Formula & Space group & Functional & Result \\
\hline
Mo2Rh3Ni & P-6m2 & DFT-PBEsol & elastic constant C13 165.1 GPa; elastic constant C33 476.3 GPa; elastic constant C44 108.2 GPa; largest spin moment on one atom 0.284 μB; Poisson's ratio (Hill average) 0.315; longitudinal speed of sound in a polycrystal 6.065 km/s \\
CdLaAg2 & R-3m & DFT-HSE06 & elastic constant C13 49.59 GPa; elastic constant C33 51.85 GPa; elastic constant C44 18.80 GPa; Poisson's ratio (Hill average) 0.364; longitudinal speed of sound in a polycrystal 3.111 km/s; transverse speed of sound in a polycrystal 1.438 km/s \\
BaCuZnSn & R3m & DFT-PBEsol & elastic constant C13 31.72 GPa; elastic constant C33 48.19 GPa; elastic constant C44 18.44 GPa; Poisson's ratio (Hill average) 0.332; longitudinal speed of sound in a polycrystal 3.317 km/s; transverse speed of sound in a polycrystal 1.665 km/s \\
Bi4S3OCl4 & P3m1 & rVV10 & elastic constant C13 16.03 GPa; elastic constant C33 23.74 GPa; elastic constant C44 9.11 GPa; Poisson's ratio (Hill average) 0.297 \\
MgPt2Al & I4/mmm & DFT-HSE06 & elastic constant C13 136.5 GPa; elastic constant C33 233.4 GPa; elastic constant C44 90.87 GPa; Poisson's ratio (Hill average) 0.312; longitudinal speed of sound in a polycrystal 4.659 km/s; transverse speed of sound in a polycrystal 2.434 km/s \\
NaLiSn2Br6 & R3 & HISS+SOC & elastic constant C13 4.95 GPa; elastic constant C33 12.01 GPa; elastic constant C44 4.48 GPa; Poisson's ratio (Hill average) 0.302; longitudinal speed of sound in a polycrystal 1.966 km/s; transverse speed of sound in a polycrystal 1.047 km/s \\
YPt2Ag & I4/mmm & DFT-PBEsol & elastic constant C13 134.2 GPa; elastic constant C33 227.5 GPa; elastic constant C44 80.96 GPa; Drude plasma energy (mean over directions) 4.822 eV; Drude plasma energy (in the basal plane) 4.828 eV; Drude plasma energy (along c) 4.809 eV \\
TiCoAl2 & P4/mmm & DFT-PBEsol & elastic constant C13 114.2 GPa; elastic constant C33 194.2 GPa; elastic constant C44 131.2 GPa; Drude plasma energy (mean over directions) 4.444 eV; Drude plasma energy (in the basal plane) 4.371 eV; Drude plasma energy (along c) 4.586 eV \\
BaRhAg2 & R3m & DFT-PBEsol & elastic constant C13 15.17 GPa; elastic constant C33 82.76 GPa; elastic constant C44 4.61 GPa; Drude plasma energy (mean over directions) 4.222 eV; Drude plasma energy (in the basal plane) 4.885 eV; Drude plasma energy (along c) 2.400 eV \\
CdHfN2 & P3m1 & HISS & elastic constant C13 99.64 GPa; elastic constant C33 388.8 GPa; elastic constant C44 35.29 GPa; Poisson's ratio (Hill average) 0.328; longitudinal speed of sound in a polycrystal 5.473 km/s; transverse speed of sound in a polycrystal 2.768 km/s \\
Sc2InAl3N6 & P-3m1 & DFT-PBEsol & elastic constant C13 94.47 GPa; elastic constant C33 497.9 GPa; elastic constant C44 136.6 GPa; Poisson's ratio (Hill average) 0.226; longitudinal speed of sound in a polycrystal 9.150 km/s; transverse speed of sound in a polycrystal 5.442 km/s \\
LaNiZnSi & R3m & DFT-PBEsol & elastic constant C13 59.17 GPa; elastic constant C33 117.8 GPa; elastic constant C44 34.26 GPa; Drude plasma energy (mean over directions) 4.049 eV; Drude plasma energy (in the basal plane) 4.370 eV; Drude plasma energy (along c) 3.312 eV \\
Cs2SeN2 & R-3m & BEEF-vdW & elastic constant C13 6.51 GPa; elastic constant C33 25.93 GPa; elastic constant C44 6.88 GPa; Poisson's ratio (Hill average) 0.257; longitudinal speed of sound in a polycrystal 2.451 km/s; transverse speed of sound in a polycrystal 1.402 km/s \\
TiRh2Sn & I4/mmm & DFT-PBEsol & elastic constant C13 165.7 GPa; elastic constant C33 312.9 GPa; elastic constant C44 83.42 GPa; Drude plasma energy (mean over directions) 2.719 eV; Drude plasma energy (in the basal plane) 1.653 eV; Drude plasma energy (along c) 4.089 eV \\
HfSn2S3Se3 & P3m1 & rVV10 & elastic constant C13 14.79 GPa; elastic constant C33 35.92 GPa; elastic constant C44 9.30 GPa; Poisson's ratio (Hill average) 0.261 \\
Mg2GaBiO6 & R3 & DFT-PBEsol & elastic constant C13 92.13 GPa; elastic constant C33 247.5 GPa; elastic constant C44 76.73 GPa; Poisson's ratio (Hill average) 0.281; longitudinal speed of sound in a polycrystal 6.371 km/s; transverse speed of sound in a polycrystal 3.517 km/s \\
PtAgCu2 & I4/mmm & DFT-PBEsol & elastic constant C13 171.6 GPa; elastic constant C33 191.1 GPa; elastic constant C44 101.6 GPa; Drude plasma energy (mean over directions) 6.426 eV; Drude plasma energy (in the basal plane) 6.059 eV; Drude plasma energy (along c) 7.104 eV \\
Mg2PbS3 & P-3m1 & DFT-PBEsol & elastic constant C13 48.08 GPa; elastic constant C33 129.9 GPa; elastic constant C44 48.77 GPa; Poisson's ratio (Hill average) 0.258; longitudinal speed of sound in a polycrystal 5.078 km/s; transverse speed of sound in a polycrystal 2.899 km/s \\
CaMgTe2 & R-3m & DFT-PBEsol & elastic constant C13 29.55 GPa; elastic constant C33 77.44 GPa; elastic constant C44 30.33 GPa; Poisson's ratio (Hill average) 0.251; longitudinal speed of sound in a polycrystal 4.165 km/s; transverse speed of sound in a polycrystal 2.401 km/s \\
Ti2Pt2GePb & R3m & DFT-PBEsol & elastic constant C13 105.8 GPa; elastic constant C33 230.7 GPa; elastic constant C44 51.27 GPa; Poisson's ratio (Hill average) 0.336; longitudinal speed of sound in a polycrystal 4.439 km/s; transverse speed of sound in a polycrystal 2.208 km/s \\
Ba4CaTe5 & I4/mmm & DFT-PBEsol & elastic constant C13 9.64 GPa; elastic constant C33 80.42 GPa; elastic constant C44 11.65 GPa; Poisson's ratio (Hill average) 0.264; longitudinal speed of sound in a polycrystal 3.361 km/s; transverse speed of sound in a polycrystal 1.903 km/s \\
MgBeSn2As4 & I-4 & DFT-r2SCAN & elastic constant C13 45.16 GPa; elastic constant C33 96.63 GPa; elastic constant C44 43.31 GPa; Poisson's ratio (Hill average) 0.267; longitudinal speed of sound in a polycrystal 4.693 km/s; transverse speed of sound in a polycrystal 2.646 km/s \\
BaLaIr & P3m1 & DFT-PBEsol & elastic constant C13 11.60 GPa; elastic constant C33 22.68 GPa; elastic constant C44 4.99 GPa; Drude plasma energy (mean over directions) 2.574 eV; Drude plasma energy (in the basal plane) 2.787 eV; Drude plasma energy (along c) 2.083 eV \\
MgLa2HfO6 & R3 & DFT-PBEsol & elastic constant C13 56.27 GPa; elastic constant C33 123.5 GPa; elastic constant C44 70.34 GPa; Poisson's ratio (Hill average) 0.280; longitudinal speed of sound in a polycrystal 5.080 km/s; transverse speed of sound in a polycrystal 2.808 km/s \\
TaZn2Sb & I-4m2 & DFT-PBEsol & elastic constant C13 74.60 GPa; elastic constant C33 259.2 GPa; elastic constant C44 66.53 GPa; Drude plasma energy (mean over directions) 2.667 eV; Drude plasma energy (in the basal plane) 2.883 eV; Drude plasma energy (along c) 2.171 eV \\
AuAlSe2 & P42/m & DFT-r2SCAN & elastic constant C13 8.06 GPa; elastic constant C33 58.72 GPa; elastic constant C44 5.83 GPa; Poisson's ratio (Hill average) 0.258; longitudinal speed of sound in a polycrystal 2.036 km/s; transverse speed of sound in a polycrystal 1.163 km/s \\
LaYSeTe & R3m & DFT-PBEsol & elastic constant C13 62.24 GPa; elastic constant C33 95.05 GPa; elastic constant C44 57.42 GPa; Drude plasma energy (mean over directions) 3.231 eV; Drude plasma energy (in the basal plane) 3.676 eV; Drude plasma energy (along c) 2.070 eV \\
Sc2InSe & R3m & DFT-PBEsol & elastic constant C13 55.23 GPa; elastic constant C33 132.6 GPa; elastic constant C44 50.96 GPa; Drude plasma energy (mean over directions) 3.269 eV; Drude plasma energy (in the basal plane) 3.551 eV; Drude plasma energy (along c) 2.615 eV \\
SrCa2O3 & P-3m1 & SOGGA11 & elastic constant C13 38.24 GPa; elastic constant C33 162.7 GPa; elastic constant C44 54.94 GPa; Poisson's ratio (Hill average) 0.212; longitudinal speed of sound in a polycrystal 6.373 km/s; transverse speed of sound in a polycrystal 3.852 km/s \\
Ti2AuC & R-3m & DFT-PBEsol & elastic constant C13 117.6 GPa; elastic constant C33 316.9 GPa; elastic constant C44 69.00 GPa; Drude plasma energy (mean over directions) 3.997 eV; Drude plasma energy (in the basal plane) 4.484 eV; Drude plasma energy (along c) 2.777 eV \\
ZrHfRu2 & P4/mmm & DFT-PBEsol & elastic constant C13 118.4 GPa; elastic constant C33 380.7 GPa; elastic constant C44 76.87 GPa; Drude plasma energy (mean over directions) 4.550 eV; Drude plasma energy (in the basal plane) 4.545 eV; Drude plasma energy (along c) 4.561 eV \\
TaS2H & R3m & optB88-vdW & elastic constant C13 11.56 GPa; elastic constant C33 48.68 GPa; elastic constant C44 13.89 GPa; Poisson's ratio (Hill average) 0.244 \\